Relaxed structures from a DFT study of a regular Al-O bond near the interface of Al2O3 on In-terminated InAs(001)

They can include metastable forms and reference structures, such as a clean host or a free molecule. Learned potentials proposed many of the starting structures, and made any amorphous part.

A reaction's end (Al62As40H4In48O104), relaxed in r2SCAN:
258
Lattice="12.2171 0 0 0 12.2171 0 -0.1269 -0.2775 28.9809" pbc="T T T"
In 3.274 5.511 0.017
O 8.171 8.058 0.009
O 10.151 10.099 0.004
In 2.678 0.209 0.337
In 6.305 8.759 0.51
In 11.946 9.092 0.501
In 6.161 3.017 0.6
In 8.956 6.151 0.561
In 9.207 11.905 0.662
As 1.39 4.216 1.423
As 4.444 7.345 1.661
As 1.466 10.607 1.794
As 10.76 1.384 1.895
As 4.418 1.506 1.86
As 7.406 10.619 2.003
As 7.555 4.591 2.125
As 10.655 7.434 2.059
In 0.083 5.818 3.24
In 3.01 8.987 3.227
In 2.87 3.03 3.321
In 9.171 2.953 3.378
In 9.066 9.054 3.395
In 5.912 6.052 3.494
In 0.021 12.088 3.454
In 5.907 12.175 3.45
As 1.512 7.446 4.805
As 1.506 1.435 4.937
As 7.575 1.427 4.88
As 10.729 4.438 4.894
As 4.416 4.455 4.942
As 7.535 7.556 4.935
As 4.459 10.51 4.878
As 10.638 10.554 4.908
In 6.032 2.94 6.417
In 9.12 5.981 6.356
In 12.165 8.955 6.367
In 2.992 12.066 6.43
In 9.081 12.08 6.412
In 12.167 2.903 6.468
In 2.967 6.01 6.486
In 6.046 9.078 6.457
As 4.535 1.37 7.949
As 10.61 1.376 7.941
As 7.59 4.474 7.911
As 10.624 7.466 7.946
As 1.452 10.516 7.91
As 1.454 4.441 7.993
As 4.565 7.509 7.967
As 7.578 10.578 7.994
In 9.105 2.94 9.441
In 3.047 9.064 9.444
In 12.121 12.026 9.434
In 2.992 2.887 9.479
In 12.097 5.91 9.518
In 6.085 5.972 9.502
In 9.096 8.995 9.492
In 6.064 12.112 9.531
As 1.531 7.454 10.864
As 1.386 1.373 10.971
As 7.611 1.458 11.012
As 4.571 4.377 10.982
As 10.634 10.527 11.008
As 4.515 10.594 11.033
As 10.598 4.358 11.093
As 7.596 7.477 11.075
In 2.973 5.896 12.418
In 0.082 8.993 12.388
In 2.947 -0.066 12.508
In 9.152 -0.069 12.505
In 12.088 2.769 12.646
In 6.119 2.954 12.605
In 9.123 5.941 12.634
In 6.031 9.033 12.57
As 10.942 7.377 13.887
As 4.382 7.47 13.928
As 4.499 1.426 14.049
As 1.528 4.315 14.017
As 1.469 10.548 13.993
As 7.564 10.69 13.962
As 10.616 1.235 14.312
As 7.547 4.488 14.266
In 9.254 9.004 15.028
H 8.042 7.705 15.269
In 5.792 11.894 15.522
In 3.381 3.264 15.562
In 0.05 5.782 15.556
In 5.803 6.026 15.611
In 2.934 9.049 15.577
In 8.742 2.565 15.659
In 12.076 11.658 15.752
O 4.776 9.959 16.03
O 11.006 9.865 16.181
O 7.045 1.564 16.276
O 4.08 5.042 16.496
O 10.99 4.932 16.85
O 1.422 6.653 16.959
O 6.442 7.528 16.979
O 1.492 -0.079 17.135
O 9.691 7.543 17.329
O 3.847 7.683 17.291
Al 5.219 8.784 17.264
O 2.807 2.525 17.429
O 1.674 9.489 17.44
O 8.542 9.631 17.363
O 5.32 0.093 17.479
O 11.979 1.793 17.454
Al 3.069 6.083 17.578
O 9.393 2.494 17.738
O 8.237 5.024 17.735
Al 9.799 5.815 17.686
Al 7.979 7.969 17.664
Al 10.542 9.177 17.734
Al 1.392 1.526 17.854
H 8.876 0.995 18.021
Al 6.621 1.172 17.984
Al 1.158 7.977 18.116
O 8.211 0.301 18.282
Al 1.899 10.963 18.369
Al 10.923 2.384 18.65
O 5.887 9.761 18.565
Al 8.64 10.874 18.56
Al 8.342 3.584 18.689
O 10.41 10.757 18.693
O 11.797 8.392 18.84
O 6.829 2.702 18.918
O 2.629 4.887 18.963
Al 5.098 11.345 19.007
Al 3.014 3.164 19.088
O 3.392 11.162 19.127
O 9.953 6.038 19.433
O 2.231 7.368 19.361
O 7.626 7.61 19.384
O 5.539 5.079 19.464
H 6.087 0.381 19.552
O 1.703 2.04 19.604
O 11.814 3.538 19.71
O 0.769 11.503 19.77
Al 6.31 6.498 19.945
O 10.669 1.089 20.029
O 8.045 10.209 20.009
Al 11.198 11.576 20.024
O 9.381 3.489 20.148
O 4.287 2.653 20.213
Al 5.846 3.536 20.162
O 5.207 7.856 20.222
Al 6.525 9.208 20.249
O 0.085 6.093 20.346
Al 10.893 4.904 20.422
Al 1.81 5.684 20.394
Al 11.531 7.716 20.531
Al 3.484 7.89 20.489
Al 8.945 6.718 20.771
O 5.543 10.657 20.89
Al 0.645 2.762 20.976
O 9.846 8.224 21
Al 1.65 -0.133 21.266
Al 9.945 2.238 21.285
O 7.383 6.111 21.31
O 2.958 9.361 21.282
O 3.059 6.462 21.449
O 10.584 10.683 21.444
O 1.572 4.208 21.539
Al 8.929 9.758 21.476
O 3.373 0.017 21.651
Al 4.209 1.616 21.734
O 6.732 3.573 21.682
O 5.907 1.071 21.815
O 10.064 5.63 21.834
O 0.224 8.245 21.926
O 0.997 1.306 21.997
O 7.337 8.807 21.969
Al 4.097 10.554 22.015
O 11.334 2.811 22.222
Al 6.563 11.681 22.258
O 8.765 1.667 22.408
Al 1.596 9.286 22.447
O 0.874 10.91 22.353
O 8.267 11.173 22.41
Al 7.041 2.147 22.713
Al 7.044 5.173 22.763
Al 3.973 6.404 22.929
O 3.813 2.683 23.024
O 5.23 5.172 22.994
Al 11.456 10.827 23.007
O 4.798 7.917 23.093
Al 1.363 4.607 23.294
O 5.385 10.912 23.277
Al 6.497 8.178 23.418
Al 8.971 0.184 23.529
O 10.875 0.273 23.464
Al 0.002 1.619 23.472
O 8.485 4.456 23.545
O -0.003 5.662 23.476
Al 10.277 5.3 23.595
O 3.023 10.403 23.634
Al -0.031 7.516 23.769
O 1.75 8.239 23.823
O 7.194 0.614 23.89
Al 4.77 3.755 23.954
O 2.753 5.561 24.007
O 7.163 6.643 24.043
O 11.514 9.465 24.127
O 6.364 2.919 24.249
O 0.927 3.127 24.171
O 10.371 6.958 24.294
Al 4.253 11.35 24.492
O 6.557 9.102 25.014
Al 2.67 9.196 25.034
O 8.963 11.336 25.006
O 4.527 0.723 25.09
O 0.746 0.86 25.134
Al 8.331 3.699 25.143
O 10.102 4.203 25.255
Al 6.505 1.318 25.412
O 4.507 4.61 25.555
Al 7.481 10.5 25.582
Al 3.332 5.968 25.68
O 0.299 7.571 25.669
O 3.585 7.762 25.722
Al 1.295 2.464 25.776
Al 7.307 6.477 25.838
O 4.202 10.193 25.832
O 8.195 2.082 25.934
Al 11.981 9.35 25.87
Al 10.46 7.013 26.044
O 1.444 10.157 25.995
O 7.261 4.69 26.194
Al 5.187 8.483 26.234
O 6.465 11.781 26.291
O 11.411 10.996 26.401
Al 0.731 11.807 26.381
O 8.76 7.162 26.536
Al 4.086 1.462 26.631
O 2.773 2.491 26.599
Al 9.725 11.183 26.62
O 5.869 6.949 26.68
O 5.638 2.311 26.754
Al 5.658 4.119 26.794
Al 10.926 4.077 26.798
O 0.178 3.131 26.931
O 10.719 8.552 26.933
O 2.255 5.697 27.044
O 11.383 5.767 27.044
O 8.401 10.012 26.995
Al 0.736 6.656 27.152
Al 5.099 11.039 27.155
Al 8.759 1.845 27.628
O 4.022 0.049 27.75
O 9.541 0.27 27.728
Al 9.1 8.624 27.808
O 5.475 9.46 27.78
O 1 0.417 27.95
O 10.086 2.975 27.91
H 9.077 5.071 28.068
O 5.004 4.313 28.42
O 0.95 7.652 28.514
In 11.962 2.094 28.771
O 7.58 1.631 28.867

A reaction's end (Al62As40H4In48O104), relaxed in HSE06:
258
Lattice="12.2171 0 0 0 12.2171 0 -0.1269 -0.2775 28.9809" pbc="T T T"
In 3.29 5.476 0.023
In 2.683 0.175 0.319
In 6.318 8.766 0.492
In 11.948 9.02 0.531
In 6.145 3.028 0.628
In 8.949 6.146 0.571
In 9.281 11.799 0.651
As 1.403 4.201 1.456
As 4.465 7.335 1.65
As 1.466 10.578 1.792
As 10.751 1.339 1.9
As 4.407 1.484 1.858
As 7.431 10.594 2
As 7.556 4.588 2.139
As 10.633 7.411 2.1
In 3.017 8.967 3.215
In 2.873 3.004 3.333
In 0.084 5.798 3.25
In 9.163 2.925 3.368
In 9.059 9.035 3.434
In 5.911 12.154 3.427
In 5.914 6.051 3.497
In 0.034 12.065 3.452
As 1.514 7.438 4.798
As 1.499 1.42 4.944
As 7.571 1.406 4.87
As 4.419 4.447 4.936
As 10.72 4.41 4.886
As 4.465 10.494 4.866
As 10.639 10.552 4.915
As 7.527 7.537 4.959
In 6.033 2.926 6.397
In 9.119 5.952 6.354
In 12.174 8.952 6.355
In 3.002 12.056 6.415
In 9.082 12.077 6.413
In 12.153 2.887 6.466
In 2.966 6.001 6.474
In 6.035 9.068 6.462
As 4.542 1.364 7.935
As 7.581 4.449 7.906
As 10.626 7.461 7.916
As 1.454 10.52 7.896
As 10.595 1.377 7.957
As 1.448 4.432 7.974
As 4.55 7.5 7.971
As 7.567 10.58 7.985
In 3 2.89 9.448
In 9.101 8.994 9.45
In 3.044 9.08 9.434
In 12.136 12.037 9.424
In 9.068 2.919 9.461
In 6.072 5.946 9.486
In 12.094 5.913 9.484
In 6.061 12.113 9.53
As 1.525 7.463 10.831
As 1.433 1.369 10.955
As 4.55 4.368 10.986
As 7.594 7.473 11.014
As 10.63 10.531 10.964
As 4.507 10.604 11.036
As 7.577 1.444 11.057
As 10.58 4.38 11.053
In 0.055 8.986 12.334
In 2.987 5.948 12.393
In 9.141 -0.119 12.501
In 2.971 -0.046 12.547
In 12.12 2.814 12.547
In 6.047 9.018 12.512
In 6.027 2.909 12.646
In 9.097 5.952 12.593
As 10.875 7.436 13.844
As 4.401 7.508 13.915
As 1.466 4.426 13.951
As 1.456 10.529 13.957
As 7.533 10.643 13.966
As 10.712 1.249 14.177
As 4.449 1.399 14.207
As 7.473 4.519 14.203
In 9.272 9.062 15.094
In 8.784 2.574 15.385
In 3.171 3.288 15.546
In 0.022 5.916 15.524
In 5.723 6 15.632
H 8.233 7.7 15.588
In 2.958 9.124 15.557
In 12.049 11.608 15.693
In 5.87 11.901 15.7
O 7.176 1.353 16.013
H 9.11 11.739 15.955
O 4.768 10.074 16.118
O 11.023 9.848 16.227
H 9.466 -0.059 16.456
O 3.996 5.021 16.507
O 10.951 5.042 16.758
O 6.434 7.531 16.915
O 1.392 6.736 16.964
O 3.819 7.697 17.148
O 1.168 0.061 17.222
Al 5.214 8.752 17.208
O 2.363 2.609 17.349
O 8.916 2.619 17.437
O 8.515 9.696 17.386
O 9.772 7.612 17.536
O 1.742 9.616 17.474
Al 3.024 6.124 17.582
Al 8.002 7.975 17.616
Al 9.835 5.862 17.731
Al 7.24 1.356 17.785
O 11.433 1.753 17.829
O 8.176 5.286 17.773
Al 10.593 9.204 17.816
O 5.987 0.073 17.912
Al 0.902 1.667 17.941
Al 1.257 8.08 18.123
Al 1.847 11.132 18.382
O 8.599 0.462 18.54
Al 8.203 3.756 18.575
O 5.783 9.63 18.581
Al 8.686 10.957 18.59
O 6.702 2.789 18.74
Al 9.962 1.737 18.753
O 10.451 10.709 18.798
O 2.595 4.889 18.948
O 11.921 8.471 18.886
O 3.428 11.43 18.9
Al 2.909 3.147 18.968
Al 5.105 11.217 18.973
O 2.385 7.373 19.294
O 7.589 7.657 19.345
O 5.52 5.127 19.439
O 9.992 5.85 19.487
O 1.57 2.141 19.6
O 9.183 3.029 19.875
Al 6.352 6.506 19.934
O 0.789 11.545 19.88
O 8.034 10.215 19.989
O 4.211 2.649 20.085
Al 5.782 3.542 20.058
Al 6.569 9.164 20.207
Al 11.198 11.522 20.164
O 10.61 0.942 20.341
O 0.204 6.2 20.331
O 5.248 7.843 20.318
Al 1.915 5.715 20.412
O 11.52 3.409 20.496
Al 11.612 7.848 20.549
Al 3.536 7.925 20.523
Al 11.112 5.056 20.565
O 5.532 10.781 20.749
Al 9.03 6.626 20.812
Al 0.808 2.809 21.043
O 9.874 8.163 20.954
O 2.963 9.429 21.225
O 7.439 6.08 21.275
Al 1.53 -0.041 21.414
Al 10.078 2.401 21.384
O 3.088 6.518 21.478
Al 8.921 9.732 21.455
O 10.596 10.54 21.526
O 3.285 0.097 21.606
Al 4.22 1.653 21.638
O 6.675 3.585 21.587
O 1.689 4.249 21.567
O 5.916 1.087 21.658
O 10.085 5.549 21.884
O 0.285 8.302 21.945
O 7.341 8.805 21.942
Al 4.074 10.663 21.909
O 0.822 1.414 22.109
Al 6.592 11.746 22.249
O 8.752 1.68 22.362
O 8.264 11.164 22.37
Al 1.645 9.351 22.494
O 0.835 10.951 22.456
Al 7.058 2.18 22.614
Al 7.069 5.15 22.737
O 3.822 2.707 22.929
O 10.968 2.979 22.937
O 5.261 5.173 22.998
Al 4.016 6.415 22.951
O 4.819 7.918 23.139
Al 11.414 10.779 23.094
O 5.347 10.937 23.155
Al 1.481 4.598 23.351
O 0.112 5.635 23.406
Al 6.523 8.156 23.39
Al 8.968 0.206 23.459
O 10.84 0.222 23.508
O 8.449 4.349 23.531
Al 12.057 1.709 23.649
Al 10.418 4.995 23.593
O 3.005 10.406 23.587
O 7.14 0.585 23.793
Al 0.007 7.455 23.794
O 1.776 8.243 23.821
Al 4.777 3.738 23.915
O 2.829 5.585 24.034
O 7.211 6.624 23.987
O 6.329 2.86 24.184
O 11.49 9.387 24.166
O 1.062 3.155 24.268
O 10.465 6.757 24.294
Al 4.258 11.311 24.438
O 6.561 9.093 24.966
O 8.924 11.354 24.965
O 4.478 0.681 25.051
Al 8.33 3.641 25.135
Al 2.652 9.186 25.052
O 0.607 0.92 25.239
Al 6.481 1.293 25.334
O 10.059 4.173 25.342
O 4.487 4.524 25.545
Al 7.482 10.475 25.542
Al 3.407 5.967 25.717
O 0.387 7.549 25.681
Al 7.302 6.406 25.775
O 3.559 7.767 25.752
O 4.203 10.159 25.775
O 8.169 2.021 25.901
Al 1.303 2.475 25.869
Al 11.978 9.287 25.89
Al 10.436 6.903 26.021
O 1.426 10.172 25.992
O 7.24 4.631 26.169
Al 5.191 8.45 26.164
O 6.44 11.74 26.223
O 11.377 10.934 26.423
Al 0.671 11.796 26.412
O 5.816 6.874 26.535
O 8.737 7.099 26.498
Al 4.09 1.385 26.621
Al 9.694 11.181 26.562
O 5.625 2.245 26.698
O 2.754 2.372 26.724
Al 5.649 4.037 26.768
Al 10.905 4.049 26.863
O 10.719 8.445 26.905
O 8.424 9.962 26.932
O 0.191 3.155 27.023
O 11.41 5.731 27.049
O 2.305 5.684 27.07
Al 5.101 10.983 27.105
Al 0.759 6.625 27.158
Al 8.717 1.802 27.613
O 4.035 -0.03 27.744
O 9.464 0.208 27.727
O 5.498 9.405 27.72
Al 9.106 8.567 27.753
O 10.079 2.888 27.918
O 0.955 0.366 27.998
H 9.166 5.041 28.106
O 5.005 4.264 28.398
O 0.946 7.6 28.539
O 7.531 1.682 28.84
In 11.957 2.069 28.807
O 8.025 7.739 28.935
O 10.037 9.726 28.966

A reaction's end (Al62As40H4In48O104), relaxed in HSE06:
258
Lattice="12.2171 0 0 0 12.2171 0 -0.1269 -0.2775 28.9809" pbc="T T T"
In 3.308 5.525 0.032
O 10.19 10.052 0.002
In 2.705 0.206 0.316
In 6.339 8.791 0.516
In 11.975 9.06 0.548
In 6.172 3.069 0.646
In 8.968 6.169 0.595
In 9.299 11.843 0.676
As 1.412 4.235 1.439
As 4.473 7.372 1.665
As 1.481 10.623 1.802
As 10.777 1.4 1.881
As 4.426 1.514 1.858
As 7.442 10.633 2.013
As 10.649 7.45 2.111
As 7.565 4.627 2.17
In 3.021 9.002 3.236
In 2.876 3.029 3.328
In 0.086 5.826 3.265
In 9.176 2.955 3.388
In 9.065 9.069 3.449
In 5.916 12.183 3.448
In 5.91 6.081 3.52
In 0.027 12.112 3.454
As 1.514 7.469 4.812
As 7.573 1.438 4.886
As 1.495 1.458 4.947
As 10.724 4.443 4.908
As 4.406 4.476 4.943
As 4.462 10.529 4.886
As 10.637 10.595 4.92
As 7.522 7.576 4.969
In 6.024 2.96 6.409
In 9.109 5.989 6.369
In 12.166 8.991 6.364
In 2.981 12.085 6.43
In 9.071 12.1 6.438
In 12.162 2.923 6.493
In 2.958 6.026 6.495
In 6.026 9.094 6.487
As 4.511 1.407 7.935
As 7.564 4.49 7.915
As 10.609 7.511 7.922
As 1.444 10.543 7.918
As 10.603 1.395 7.964
As 1.445 4.472 8.012
As 4.537 7.524 7.994
As 7.547 10.607 8.013
In 9.072 2.953 9.443
In 6 -0.079 9.53
In 2.992 2.918 9.494
In 6.055 5.973 9.522
In 12.081 5.979 9.498
In 9.082 9.02 9.488
In 3.018 9.086 9.467
In 12.123 12.051 9.461
As 1.483 7.511 10.896
As 1.413 1.396 10.985
As 7.54 1.482 10.994
As 4.545 4.398 11.041
As 10.562 4.434 11.028
As 10.598 10.559 11.004
As 7.575 7.494 11.06
As 4.453 10.639 11.06
In 2.933 5.954 12.438
In 0.019 9.041 12.432
In 9.09 -0.029 12.472
In 12.063 2.859 12.535
In 6.023 9.077 12.521
In 2.885 -0.063 12.613
In 9.081 5.945 12.627
In 6.082 2.928 12.657
As 10.871 7.386 13.88
As 4.356 7.568 13.908
As 1.491 4.348 14.004
As 7.556 10.676 13.969
As 10.638 1.31 14.119
As 1.277 10.659 14.095
As 4.52 1.364 14.173
As 7.526 4.476 14.296
In 9.236 9.024 15.106
In 3.332 3.267 15.534
In 5.734 6.026 15.533
H 8.102 7.685 15.514
In 2.875 9.176 15.521
In 8.884 2.563 15.613
In 0.004 5.807 15.551
In 5.876 11.848 15.695
In 11.802 11.743 15.912
O 7.203 1.435 16.239
O 10.98 9.708 16.214
O 4.699 10.066 16.163
O 4.052 5.037 16.448
O 10.85 5.09 16.804
O 1.375 6.582 16.999
O 6.326 7.464 16.963
O 1.414 -0.017 17.149
H 10.645 0.135 17.083
O 3.708 7.678 17.188
Al 5.11 8.709 17.228
O 8.123 9.766 17.215
O -0.019 2.236 17.319
O 2.963 2.478 17.43
O 1.642 9.5 17.442
Al 3.037 6.036 17.549
O 9.617 7.692 17.516
Al 7.86 8.056 17.588
O 9.453 2.593 17.722
Al 1.465 1.597 17.799
Al 9.755 5.942 17.77
Al 10.734 9.072 17.806
Al 6.937 1.25 17.937
O 8.217 5.133 17.914
O 5.702 0.054 17.989
Al 1.277 7.948 18.123
H 9.127 0.831 18.244
Al 1.808 10.997 18.333
O 8.353 0.299 18.5
Al 11.041 2.445 18.534
Al 8.595 10.78 18.504
O 5.676 9.552 18.634
Al 8.428 3.643 18.737
O 10.336 10.537 18.761
O 6.941 2.683 18.948
O 11.927 8.307 18.892
O 2.662 4.836 18.957
Al 3.084 3.129 19.081
Al 4.978 11.102 19.067
O 3.294 11.218 19.102
O 7.56 7.644 19.337
O 5.556 5.024 19.448
O 2.327 7.3 19.36
O 10.061 6.102 19.501
O 1.75 2.028 19.582
O 11.837 3.52 19.735
O 0.713 11.473 19.746
O 10.712 1.087 19.908
Al 6.357 6.437 19.898
O 7.975 10.178 19.979
Al 11.154 11.54 19.974
O 4.351 2.602 20.192
Al 5.891 3.504 20.155
O 9.42 3.543 20.204
Al 6.526 9.093 20.241
O 5.233 7.737 20.338
Al 1.858 5.617 20.401
O 0.148 6.028 20.4
Al 10.929 4.873 20.464
Al 11.541 7.622 20.546
Al 3.52 7.816 20.54
Al 8.998 6.702 20.83
O 5.527 10.698 20.811
Al 0.689 2.728 20.962
O 9.856 8.224 21.016
Al 1.654 -0.167 21.211
Al 10.004 2.208 21.224
O 7.434 6.069 21.272
O 2.99 9.321 21.273
Al 8.92 9.745 21.428
O 10.569 10.696 21.427
O 3.057 6.411 21.493
O 3.383 -0.001 21.62
O 1.623 4.152 21.554
O 5.977 1.037 21.687
Al 4.256 1.577 21.705
O 6.771 3.553 21.668
O 10.118 5.639 21.87
O 0.221 8.198 21.936
O 1.021 1.262 21.97
O 7.323 8.788 21.955
Al 4.086 10.551 22.006
O 11.369 2.76 22.201
O 8.807 1.616 22.336
O 0.896 10.864 22.303
Al 6.597 11.675 22.25
Al 1.598 9.24 22.417
O 8.277 11.136 22.39
Al 7.09 2.12 22.663
Al 7.083 5.15 22.744
O 3.906 2.63 23.007
O 5.272 5.141 22.987
Al 4.002 6.359 22.95
Al 11.479 10.797 22.97
O 4.806 7.873 23.143
O 5.399 10.888 23.219
Al 1.391 4.578 23.298
O 10.902 0.239 23.441
Al 0.029 1.582 23.447
Al 6.507 8.146 23.411
Al 9.007 0.154 23.484
O 8.52 4.434 23.532
O 0.028 5.629 23.505
Al 10.312 5.282 23.623
O 3.047 10.393 23.623
O 7.205 0.595 23.824
Al -0.004 7.491 23.777
O 1.77 8.225 23.808
Al 4.827 3.722 23.946
O 2.782 5.523 24.025
O 7.207 6.622 24.016
O 11.541 9.46 24.115
O 6.428 2.893 24.215
O 0.957 3.085 24.151
O 10.411 6.942 24.302
Al 4.294 11.309 24.474
O 6.579 9.086 24.991
Al 2.674 9.18 25.023
O 8.97 11.337 24.984
O 4.564 0.681 25.059
O 0.741 0.837 25.126
Al 8.342 3.67 25.122
O 10.117 4.19 25.248
Al 6.537 1.295 25.376
O 4.538 4.578 25.542
Al 7.51 10.469 25.565
Al 3.372 5.95 25.692
O 0.342 7.571 25.67
O 3.585 7.752 25.728
Al 1.31 2.429 25.759
Al 7.33 6.447 25.816
O 4.227 10.164 25.814
O 8.224 2.049 25.904
Al 11.992 9.339 25.858
Al 10.48 6.99 26.047
O 1.454 10.153 25.984
O 7.283 4.663 26.182
Al 5.2 8.461 26.208
O 6.489 11.751 26.253
O 11.416 10.985 26.409
Al 0.737 11.795 26.378
O 8.778 7.126 26.531
Al 4.119 1.423 26.596
O 2.793 2.429 26.562
O 5.872 6.917 26.616
Al 9.73 11.188 26.599
O 5.655 2.286 26.695
Al 5.682 4.082 26.784
Al 10.959 4.059 26.779
O 0.218 3.127 26.921
O 10.735 8.529 26.912
O 11.419 5.748 27.022
O 8.439 9.987 26.967
O 2.298 5.702 27.064
Al 5.129 11.014 27.129
Al 0.765 6.651 27.151
Al 8.764 1.843 27.618
O 4.056 0.02 27.732
O 9.49 0.239 27.739
Al 9.129 8.603 27.793
O 5.509 9.436 27.756
O 1.016 0.409 27.945
O 10.127 2.938 27.871
H 9.17 5.052 28.138
O 5.015 4.291 28.403
O 0.944 7.627 28.528
O 7.567 1.753 28.834
In 12 2.112 28.766
O 8.052 7.774 28.969
